At the PBEsol level, Sc2BC2 (space group I4/mmm) (+0.75% biaxial strain in the (001) plane) shows a perpendicular strain ε_⊥ along the (001) normal of -0.126 %.